BiAs₃S₆ (P2₁/m, #11) was studied in PET-OMAD-S+D3(BJ) (machine-learned potential) (remark: without LO-TO splitting), where its maximum zone-center phonon frequency (no LO-TO splitting) equals 328 cm⁻¹.
BaNb₂O₆ (C2/m, #12) was studied in PBEsol (remark: without LO-TO splitting), where its maximum zone-center phonon frequency (no LO-TO splitting) equals 835 cm⁻¹.
Within PBEsol, Nb6CP2 (C2/m) (remark: without LO-TO splitting) is found to have a maximum zone-center phonon frequency (no LO-TO splitting) of 619 cm⁻¹.
Within EAM (force field), Fe₇Co (P6̄m2, #187) (remark: without LO-TO splitting) is found to have a maximum zone-center phonon frequency (no LO-TO splitting) of 272 cm⁻¹.
Pd3InSn2 (Cmcm) was studied in PET-OMAD-S (machine-learned potential) (remark: without LO-TO splitting), where its maximum zone-center phonon frequency (no LO-TO splitting) equals 224 cm⁻¹.
Zr₃TaTe₈ (R3̄m, #166) was studied in rVV10 (remark: without LO-TO splitting), where its maximum zone-center phonon frequency (no LO-TO splitting) equals 205 cm⁻¹.
Pt₆Ga₈Si (R3̄, #148) was studied in PET-MAD-S 1.6 (machine-learned potential) (remark: without LO-TO splitting), where its maximum zone-center phonon frequency (no LO-TO splitting) equals 309 cm⁻¹.
Rb₂CdFCl₃ (Immm, #71) was studied in PBEsol (remark: without LO-TO splitting), where its maximum zone-center phonon frequency (no LO-TO splitting) equals 356 cm⁻¹.